DFT results

Task: estimate the LDA result for tetragonal tungsten(VI) sulfide [I4/mcm] (at 3 GPa).
Answer: density of states within about 0.4 eV of the Fermi level 0.262 states/eV per atom